According to r²SCAN on r²SCAN+rVV10 geometries, a free-standing (001) film of 6 cation layers cut from non-polar orthorhombic (Pbcn) Hf0.5Zr0.5O2 (indexed on a 5.0 × 5.7 × 5.2 Å cell, Hf and Zr in alternate planes, with 1 H2O taken up on each face per 28 Å² cell) (remark: the same calculation in r2SCAN+rVV10 missed its lab check) has a surface formation energy (mean of both faces, relative to the crystal and free H2O at 0 K) of 0.7 J m-2 and an integral adsorption energy per H$_{2}$O, starting from the uncovered film (negative for exothermic uptake) of -1.794 eV. At the r²SCAN on r²SCAN+rVV10 geometries level, a free-standing (-111) film of 5 cation layers cut from monoclinic (P21/c) HfO2 (with 6 H2O taken up on each face per 44 Å² cell) (remark: the same calculation in r2SCAN+rVV10 missed its lab check) shows a surface formation energy (mean of both faces, relative to the crystal and free H2O at 0 K) of -0.9 J m-2 and an integral adsorption energy per H$_{2}$O, starting from the uncovered film (negative for exothermic uptake) of -0.977 eV. At the PBEsol on r²SCAN+rVV10 geometries level, a free-standing (101) slab of tetragonal (P42/nmc) ZrO$_{2}$ with 6 cation layers (Miller indices referred to a 3.6 × 3.6 × 5.2 Å cell, clean surface) (remark: not checked against measurements) shows a surface formation energy (mean of both faces) of 1.2 J m-2, a ΔE vs. bulk monoclinic (P21/c) of 360.6 meV per cation, an energy of the parent bulk crystal relative to the bulk monoclinic (P21/c) phase of 78.7 meV per cation and a magnitude of the vacuum potential step across the slab of 0.00 eV.